Calculated properties

When zirconium-site ruthenium in monoclinic ZrO2 (charge +1, spin 3/2, about C1 symmetry, nucleus: Ru with 6 O at 1.87 to 2.06 Å, part of the defect and with the most spin) is calculated with HSE06, the Voronoi atomic spin population ρ is 2.154 electrons, the net s-electron spin within the atom's projector augmented-wave sphere is 0.009 electrons, the PAW-sphere p spin population of the atom is 0.010 electrons, the d-orbital spin population in the atom's PAW sphere is 2.100 electrons and the Nf↑ − Nf↓ in the atom's PAW sphere is 0.001 electrons.
We ran DD-PBE0 on HSE06 geometries on Ta on Hf's site in HfO2 [Pca21] (charge -2, spin 1/2, about C1 symmetry, nucleus: Ta with 6 O at 2.06 to 2.37 Å, part of the defect and with the most spin) (remark: this charge is never the stable one; the electron may be partly the host's own) and found that its Voronoi atomic spin population ρ is 0.626 electrons.
When silicon-site silver in 4H-SiC (4H polytype, charge 0, spin 3/2, on the hexagonal site of Si, about C3v symmetry, nucleus: C with 4 Si at 1.87 to 1.89 Å, 4.78 Å from the atom with the most spin, mean of 6 alike) is calculated with r²SCAN on HSE06 geometries, the Voronoi atomic spin population ρ is 0.045 electrons.
We ran HSE06 on substitutional tin complexed with substitutional platinum in diamond cubic Si [#227] (charge +1, spin 1/2, about Cs symmetry, nucleus: Si with 1 Pt at 2.34 Å and 3 Si at 2.34 to 2.39 Å, 4.04 Å from the atom with the most spin, mean of 2 alike) and found that its Voronoi atomic spin population ρ is 0.070 electrons, its net s-electron spin within the atom's projector augmented-wave sphere is 0.002 electrons, its PAW-sphere p spin population of the atom is 0.019 electrons and its d-orbital spin population in the atom's PAW sphere is 0.004 electrons.